## Ti3NbAl8 [Cm]
BEEF-vdW results
DOS within ~0.4 eV of EF: 0.452 states/eV per atom

## MoWCo4Ni2 [Cmmm], +2.4% biaxial strain in the (010) plane
HSE12+SOC results
calculated bandgap: 0.00 eV

## Hf2STe3 [C2/m]
r²SCAN+D3(BJ) results
unit-cell edge length a: 17.54 Å
b-axis lattice constant: 3.882 Å
unit-cell edge length c: 13.38 Å
crystallographic density Dx: 7.081 g cm⁻³
avg. NN distance rNN: 2.692 Å
β (conventional cell): 127.4 °

## KCuGaF6 [C2]
GGA-PBEsol results
R at 589 nm: 4.261 %
589 nm refractive index: 1.520
extinction coefficient at 589 nm: 0.001
193 nm refractive index: 1.595
extinction coefficient at 193 nm: 0.105

## Zr2TiV6Mn3 [Immm], -0.5% axial strain in the [001] direction
HSE results
DOS within ~0.4 eV of EF: 0.658 states/eV per atom
energy relative to the unstrained structure: 0.320 meV/atom
longitudinal stress in uniaxial tension (+) or compression (−): -1.457 GPa

## Sn3Ge5Se2Te6 [Cm]
WC results
remark: doubtful: it includes the strain energy of another functional's geometry
ΔHf: -0.20 eV atom⁻¹

## SrCaW2O8 [I-4]
GGA-PBEsol results
volume: 13.7 Å³/atom

## SrOsF6 [R-3], lattice fixed to that of BaOsF6
GGA-PBEsol results
net magnetic moment μ: 0.25 μB/atom

## WIrNi2Ge2 [P4mm]
PET-OMat-S (machine-learned potential) results
ΔHf: 0.00 eV atom⁻¹

## Cs2KHfOF5 [I4mm]
DFT-LDA results
remark: without LO-TO splitting
maximum zone-center phonon frequency (no LO-TO splitting): 783 cm-1

## In2Al5As4Sb3 [R3m], -0.75% axial strain in the [0001] direction
r²SCAN results
unit-cell edge length a: 4.253 Å
unit-cell edge length c: 72.50 Å
crystallographic density Dx: 4.517 g cm⁻³
avg. NN distance rNN: 2.535 Å
shortest Sb nearest-neighbour distance: 2.628 Å
longest Sb bond length in the first coordination shell: 2.797 Å

## NiVO4 [Imma]
PBEsol+DMFT results
largest persistent d-electron local moment in the paramagnet: 0.929 μ_B
largest instantaneous d-shell magnetic moment: 1.426 μ_B

## CoN2 (cobalt pernitride) [P21/c], lattice fixed to that of IrN2
HSE results
net magnetic moment μ: 0.39 μB/atom

## TaRh2Al5 [I4/mmm], 6 GPa
PET-OMAD-S (machine-learned potential) results
bulk modulus K: 172 GPa

## YLuK2F8 [P4/mmm]
SevenNet-0 (machine-learned potential) results
ΔHf: -3.68 eV atom⁻¹

## LiAg2TaSe4 [I-4], -1.5% axial strain in the [100] direction
r²SCAN results
remark: doubtful
direction-averaged hole mass mh (harmonic mean): 0.884 m_0